Simulation summary

Sr2In2Al (No. 12) by r2SCAN meta-GGA → shortest distance between two atoms 2.842 Å
Mg4Cd5HgTe10 (No. 21) by HISS → calculated band gap 2.25 eV
InGaSTe (No. 187), neutral Te-on-S antisite defect, 32-atom supercell, referenced to the pure elements by DFT (PBEsol) (remark: doubtful: it includes the strain energy of another functional's geometry) → formation energy 0.33 eV
Nb4Ru5Ni (No. 12) by PET-OMat-S (machine-learned potential) → formation energy -0.19 eV per atom
Ti5Pd (No. 10) by DFT (PBEsol) → elastic Debye temperature 325.9 K
V4InGaC2 (No. 187) by DFT (PBEsol) → density of states within about 0.2 eV of the Fermi level 0.587 states/eV per atom, shear modulus (Hill average) 124.3 GPa, Young's modulus (Hill average) 303.0 GPa, elastic constant C11 345.1 GPa, elastic constant C12 84.27 GPa, elastic constant C13 113.0 GPa
InAl2P3 (No. 146), neutral P-site vacancy (site 4 of 4), 48-atom supercell, referenced to the pure elements by r2SCAN meta-GGA → formation energy 4.25 eV
TaPd6Cu5 (Cmmm), (010) surface, 11.8 Å film by r2SCAN meta-GGA → mean distance to the nearest neighbour 2.596 Å, distance between the film's outermost nuclei 9.866 Å, shortest distance between two atoms 2.556 Å